Simulation summary

At the r²SCAN+rVV10 level, antipolar Pbca-HfO2 with 6.25% of the host cations replaced by scandium and 1.56% of the oxygen sites left vacant to compensate (-2% biaxial strain relative to the polar phase's (001) plane, lowest-energy orientation for this phase, one Hf30Sc2O63 SQS cell) (remark: not checked against measurements) shows a pseudocubic short-axis length of 4.918 Å, a second-longest pseudocubic lattice parameter of 5.120 Å and a pseudocubic long-axis length of 5.225 Å.
According to r2SCAN, (Sc, H)-codoped Pbcn HfO2 with 6.25% of the cations replaced by Sc and 3.12% of the anions by H (zero external stress, random alloy modelled by one Hf30Sc2O62H2 SQS) (remark: not checked against measurements) has a pseudocubic short-axis length of 4.907 Å, a second-longest pseudocubic lattice parameter of 5.220 Å and a pseudocubic long-axis length of 5.728 Å.
At the LDA level, N-doped Pca2₁ HfO2 with N substituting on 3.12% of the anion sublattice and compensating O vacancies on 1.56% of O sites (Hf32O61N2 supercell in its lowest-energy orientation, clamped to the 0% biaxially strained (001) plane of the polar phase) (remark: not checked against measurements) shows a pseudocubic short-axis length of 4.980 Å, a second-longest pseudocubic lattice parameter of 5.016 Å and a pseudocubic long-axis length of 5.178 Å.
At the r2SCAN level, tetragonal (P42/nmc) HfO2 with Si on 6.25% of the cation sites and Ti on 6.25% of the cation sites (stress-free, one quasi-random Hf28Si2Ti2O64 cell) (remark: not checked against measurements; the tetragonal cell is distorted, and is tetragonal only on average) shows a pseudocubic short-axis length of 5.013 Å, a second-longest pseudocubic lattice parameter of 5.025 Å and a pseudocubic long-axis length of 5.261 Å.
According to PBEsol, Ga,P co-doped antipolar orthorhombic Pbca Hf0.5Zr0.5O2 with 3.12% Ga and 3.12% P on the cation sites (zero external stress, random alloy modelled by one Hf15Zr15GaPO64 SQS) (remark: not checked against measurements) has a pseudocubic short-axis length of 5.006 Å, a second-longest pseudocubic lattice parameter of 5.067 Å and a pseudocubic long-axis length of 5.232 Å.
At the LDA level, Y/V co-substituted HfO2 (monoclinic, P21/c) with cation fractions of 3.12% and 3.12%, respectively (zero external stress, random alloy modelled by one Hf30YVO64 SQS) (remark: not checked against measurements) shows a pseudocubic short-axis length of 5.046 Å, a second-longest pseudocubic lattice parameter of 5.141 Å and a pseudocubic long-axis length of 5.210 Å.
At the r²SCAN+rVV10 level, yttrium-doped ZrO2, monoclinic P21/c polymorph, 12.5% cation-site substitution, 3.12% of O sites vacant as compensation (-2% biaxial strain relative to the polar phase's (001) plane, lowest-energy orientation for this phase, one Zr28Y4O62 SQS cell) (remark: not checked against measurements) shows a pseudocubic short-axis length of 4.999 Å, a second-longest pseudocubic lattice parameter of 5.177 Å and a pseudocubic long-axis length of 5.410 Å.
At the r2SCAN level, Ca/W co-substituted Hf0.5Zr0.5O2 (monoclinic, P21/c) with cation fractions of 3.12% and 3.12%, respectively (zero external stress, random alloy modelled by one Hf15Zr15CaWO64 SQS) (remark: not checked against measurements) shows a pseudocubic short-axis length of 5.139 Å, a second-longest pseudocubic lattice parameter of 5.205 Å and a pseudocubic long-axis length of 5.311 Å.
According to r²SCAN+rVV10, a Pbcn-phase HfO2 supercell with 3.12 La and 3.12 Y substituents per 100 cation sites and 1.56 charge-compensating vacancies per 100 O sites (zero external stress, random alloy modelled by one Hf30LaYO63 SQS) (remark: not checked against measurements) has a pseudocubic short-axis length of 4.953 Å, a second-longest pseudocubic lattice parameter of 5.212 Å and a pseudocubic long-axis length of 5.667 Å.
At the r2SCAN level, polar orthorhombic (Pca21) HfO2 with Y on 12.5% of the cation sites and compensating vacancies on 3.12% of the O sites (clamped to the polar phase's (111) plane at -2% biaxial strain, in its own lowest orientation, one quasi-random Hf28Y4O62 cell) (remark: not checked against measurements) shows a pseudocubic short-axis length of 5.058 Å, a second-longest pseudocubic lattice parameter of 5.095 Å and a pseudocubic long-axis length of 5.211 Å.
According to r2SCAN, antipolar Pbca-Hf0.5Zr0.5O2 with 6.25% of the host cations replaced by barium and 3.12% of the oxygen sites left vacant to compensate (-2% biaxial strain relative to the polar phase's (111) plane, lowest-energy orientation for this phase, one Hf15Zr15Ba2O62 SQS cell) (remark: not checked against measurements) has a pseudocubic short-axis length of 4.996 Å, a second-longest pseudocubic lattice parameter of 5.119 Å and a pseudocubic long-axis length of 5.273 Å.
According to r²SCAN+rVV10, the antipolar Pbca phase of ZrO2 (on a (101) polar-phase template at +1% epitaxial strain, each phase in its own minimum-energy orientation) (remark: not checked against measurements) has a pseudocubic short-axis length of 5.054 Å, a second-longest pseudocubic lattice parameter of 5.111 Å and a pseudocubic long-axis length of 5.282 Å.
At the LDA level, polar o-Hf0.5Zr0.5O2 with 6.25% of the cations replaced by Er and 1.56% of the O sites left vacant as compensation (0% biaxial strain relative to the polar phase's (001) plane, lowest-energy orientation for this phase, one Hf15Zr15Er2O63 SQS cell) (remark: not checked against measurements) shows a pseudocubic short-axis length of 5.011 Å, a second-longest pseudocubic lattice parameter of 5.041 Å and a pseudocubic long-axis length of 5.206 Å.
At the r2SCAN level, monoclinic (P21/c) HfO2 with La on 3.12% of the cation sites and P on 3.12% of the cation sites (stress-free, one quasi-random Hf30LaPO64 cell) (remark: not checked against measurements) shows a pseudocubic short-axis length of 5.142 Å, a second-longest pseudocubic lattice parameter of 5.168 Å and a pseudocubic long-axis length of 5.374 Å.
At the PBEsol level, antipolar orthorhombic Pbca Hf0.5Zr0.5O2 with a tin cation fraction of 6.25% (-2% biaxial strain relative to the polar phase's (111) plane, lowest-energy orientation for this phase, one Hf15Zr15Sn2O64 SQS cell) (remark: not checked against measurements) shows a pseudocubic short-axis length of 4.977 Å, a second-longest pseudocubic lattice parameter of 5.027 Å and a pseudocubic long-axis length of 5.197 Å.
According to LDA, Mg/Ta co-substituted Hf0.5Zr0.5O2 (monoclinic, P21/c) with cation fractions of 6.25% and 12.5%, respectively (zero external stress, random alloy modelled by one Hf13Zr13Ta4Mg2O64 SQS) (remark: not checked against measurements) has a pseudocubic short-axis length of 5.038 Å, a second-longest pseudocubic lattice parameter of 5.133 Å and a pseudocubic long-axis length of 5.208 Å.